Simulation summary

PBEsol with the coupling to phonons gives Al2GaIr8Sc4Sn [P4/mmm] a Sommerfeld coefficient γ of 16.43 mJ/(mol K²).
r²SCAN+rVV10 predicts that Cd3SSe2 (010) [Cc] has an ionization potential of 6.04 eV.
r²SCAN+rVV10 gives GaS (001) [P2/m] a surface energy of 0.13 J/m².
r2SCAN gives BeS2Zn [Pmn21] a net magnetic moment of 0.00 μB per atom.